Q: What does r2SCAN give for sinoite (disilicon dinitride oxide) (+3.6% shear deformation between [100] and [010])?
A: The mh* (harmonic average over directions) is 2.412 m0, the elastic strain energy is 3.832 meV per atom and the shear stress τ is 2.864 GPa.

Task: estimate the rev-vdW-DF2 result for WMo3Se8 (P-6m2) (-3% biaxial strain in the (0001) plane).
Answer: electron effective mass m* 0.46 m0

Task: estimate the TPSSh result for CdZn2SeTe2 (P3m1, No. 156).
Answer: calculated minimum direct band gap 0.918 eV

Q: What does PBEsol give for Sc3Cu2Zn (P4/mmm, No. 123)?
A: The mean atomic volume is 17.0 Å3/atom.

Task: estimate the PET-OMat-S (machine-learned potential) result for SnPb2STe2 (P-3m1, No. 164).
Answer: Hill shear modulus 20.93 GPa, modulus of elasticity (Hill average) 53.80 GPa, elastic stiffness coefficient c11 68.54 GPa, elastic stiffness coefficient c12 23.87 GPa, elastic stiffness coefficient c13 33.68 GPa and elastic stiffness coefficient c33 56.14 GPa

Task: estimate the GLLB-SC result for Li2BeSnSe4 (I-4) (at 1.5 GPa) (remark: doubtful).
Answer: electron effective mass m* 0.73 m0

Q: What does PET-OMAD-S (machine-learned potential) give for Sc4In3Se (Cmmm, No. 65)?
A: The ΔEf is -0.57 eV/atom.

Q: What does SevenNet-l3i5 (machine-learned potential) give for ScGaO3 (R-3c, No. 167)?
A: The mean atomic volume is 10.6 Å3/atom.